{"compound": "CrNiSe2", "space_group": "P-3m1", "system": "+1.6% uniaxial strain along [1-100]", "method": "HSEsol", "calculated energy band gap [eV]": 0.00}
{"compound": "Ba2Br2CoS2", "space_group": "I4/mmm", "system": "spins ferromagnetic", "method": "revPBE", "remark": "doubtful", "net spin moment [Bohr magnetons per atom]": 0.32}